DFT results

near-interface O vacancy with incorporated NH in model 2 of the a-SiO2/a-InGaZnO4 stack, 5.7 Å into the amorphous SiO2 from interface 2 | r2SCAN (remark: one site in one model; this method missed its lab check) | N–H interatomic distance, q = 0 1.008 Å | ν̃_harm(N-H), charge state 0 3604 cm^-1 | anharmonic N-H stretch wavenumber, charge state 0 3464 cm^-1 | harmonic N–deuterium stretch wavenumber, q = 0 2633 cm^-1 | anharmonically corrected N-D stretch wavenumber for charge state 0 2558 cm^-1
gaseous 4-CF3C6H4NH2⁺, doublet, cation of: 4-(trifluoromethyl)aniline | ωB97X-D3(BJ) | N-H bond distance 1.013 Å | N-C bond distance 1.325 Å | C-C bond length (min.) 1.370 Å | longest bond distance R(C–C) 1.526 Å | C-H bond distance 1.093 Å | C-F bond distance 1.340 Å
gaseous Hacnac⁻, doublet, anion of: 4-methylamino-3-penten-2-one | ωB97X-D3(BJ) (remark: more diffuse functions might bind the anion more; the ion is at best metastable) | N-H bond distance 1.025 Å | C-O bond distance 1.290 Å
gaseous 4-NCC6H4NH2⁺, doublet, cation of: 4-aminobenzonitrile | ωB97X-D3(BJ) | N-H bond distance 1.013 Å | C-N bond length (min.) 1.154 Å | longest C-N bond 1.324 Å | C-C bond length (min.) 1.369 Å | longest bond distance R(C–C) 1.441 Å | C-H bond distance 1.093 Å
Si dangling bond (backed by two O and one Si) with added NH2 near the interface of SiO2 on Si(110), 1.4 Å into the amorphous SiO2 from interface 1 | r2SCAN (remark: one site in one model; this method missed its lab check) | N–H interatomic distance, q = 0 1.014 Å | ν̃_harm(N-H), charge state 0 3524 cm^-1 | anharmonic N-H stretch wavenumber, charge state 0 3376 cm^-1 | harmonic N–deuterium stretch wavenumber, q = 0 2575 cm^-1 | anharmonically corrected N-D stretch wavenumber for charge state 0 2495 cm^-1